- HfZrTiGeO8 in I-4: PBE average electron effective mass 2.43 m_e
- Li2ClBr in P4/mmm, neutral Li interstitial, 32-atom cell, from the pure elements: PBEsol (remark: doubtful: it includes the strain energy of another functional's geometry) energy of formation 2.1 eV
- TiTaRu2(110) slab in P4/mmm, tetragonal, thickness t = 6.5 Å: PET-OMat-S (machine-learned potential) surface energy γ 2.3 J/m^2
- NdY in R-3m: PBE (remark: not the ground state) unit cell dimension a 3.614 Å, c 17.83 Å, ρ 5.761 g/cm^3, average nearest-neighbour interatomic distance 3.614 Å, shortest interatomic contact 3.614 Å
- β-beryllium monoxide(001) slab, thickness t = 9.4 Å: PBEsol E_vac − E_CBM 1.6 eV [experimental value: BeO (P63mc): electron affinity = 1.5 eV]
- Al3PN2 in Cmc21, (110) surface, 10.1 Å film: PBE0@PBE theoretical energy band gap 3.8 eV
- barium hexafluorostannate(11-20) slab in R-3, rhombohedral, thickness t = 11.4 Å: HSEsol VBM depth below vacuum 11.0 eV
- In3GaO6 in R3, rhombohedral: PBE unit cell dimension a 5.455 Å, c 14.45 Å, ρ 6.826 g/cm^3, average nearest-neighbour interatomic distance 2.077 Å, average distance from In to its 6 nearest neighbors 2.219 Å
- InGa5Se4S2 in Cm, monoclinic, 2D form, 2 ML: PBE+D3(BJ) (remark: doubtful) directionally averaged hole effective mass (harmonic mean) 3.881 m_e
- LaFeSi in P4/nmm, neutral Fe vacancy, 24-atom cell: r2SCAN N(E) within ~0.4 eV of EF 0.825 states/eV per atom
- GeSi3O8 in Immm, orthorhombic: PBEsol unit cell dimension a 5.458 Å, lattice constant b 5.979 Å, c 6.027 Å
- Al6As5P in P31m: RPBE directionally averaged hole effective mass (harmonic mean) 0.314 m_e
- Ge4STeSe2 in Pm, monoclinic: rev-vdW-DF2 (remark: doubtful) average electron effective mass 0.23 m_e
- TaWMo(010) slab in Amm2, orthorhombic, thickness t = 4.5 Å: EAM (force field) surface energy γ 2.2 J/m^2
- Hf3ZrV2Re6 in P3m1, trigonal: TPSS (remark: doubtful: it includes the strain energy of another functional's geometry) mixing enthalpy with respect to P63/mmc Hf2VRe3 and P63/mmc Zr2VRe3 0.144 meV/atom
- HfPtS4, 2D form: PW91 E_vac − E_CBM 4.9 eV
- Nb5TeSeS2 in Cm, monoclinic: LAK N(E) within ~0.4 eV of EF 0.480 states/eV per atom
- AgCrS2 in R3m, (11-20) surface, 3.5 Å film: PBE maximum spin magnetic moment on a single atom 2.629 μB
- FeCoNi in Imm2, (010) surface, 3.5 Å film: PBEsol N(E) within ~0.2 eV of EF 1.517 states/eV per atom, degree of spin polarisation around EF -77.70 %, maximum spin magnetic moment on a single atom 2.768 μB
- high-temperature barium metagermanate(001) slab, thickness t = 6.4 Å: r2SCAN theoretical energy band gap 4.2 eV
- GeSi2N4 in I-42d: PBEsol theoretical largest eigenvalue gap in the neighborhood of the Fermi level 3.054 eV, theoretical occupied-unoccupied gap 3.054 eV
- MoVS4 in P-6m2, hexagonal, v_{V}⁰ defect, supercell size: 24 atoms, reference: pure elements: SevenNet-l3i5 (machine-learned potential) (remark: doubtful: it includes the strain energy of another functional's geometry) energy of formation 4.6 eV
- Ge2Sc2Se5 in P-3m1, trigonal, 2D form, layer number N = 1: HSE06 VBM depth below vacuum 6.1 eV
- Ga5PAs4 in Cm, monoclinic, Ge_{As} defect (site 1 of 4), sublattice concentration 1/20: PET-OMat-S (machine-learned potential) energy of substitution 0.9 eV
- CoNiSi2(110) slab in Pmm2, orthorhombic, thickness t = 4.3 Å: LDA electron work function 5.1 eV
- CoPtNi2Si4 in P21/m, monoclinic: LDA theoretical energy band gap 0.0 eV
- In5NAs4 in R3m, rhombohedral: PET-MAD-S 1.6 (machine-learned potential) GH 25.04 GPa, aggregate Young's modulus Y (VRH) 66.26 GPa, elastic constant C11 95.05 GPa, elastic constant C12 46.95 GPa, elastic constant C13 38.27 GPa, elastic constant C33 126.7 GPa
- CdIn2Se4 in I-42m, (101) surface, 5.3 Å film: PBEsol E_vac − E_CBM 4.6 eV
- Cu2O in Pn-3m, (111) surface, 9.8 Å film: PBEsol+U E_vac − E_CBM 4.3 eV [experimental value: Cu2O (cuprite, Pn-3m): electron affinity = 3.1 eV (300 K, approximate value)]
- Sn3GeO4 in I4mm, tetragonal, 2D form, layer number N = 1: HSE06@PBE VBM depth below vacuum 6.1 eV
- W2SeTe3 in Pm: optB88-vdW formation energy -0.1 eV per atom
- gallium monophosphide(0001) slab in R-3m, rhombohedral, thickness t = 6.3 Å: LDA average nearest-neighbour interatomic distance 2.229 Å, geometric slab thickness excluding atomic radii 4.770 Å, shortest interatomic contact 2.229 Å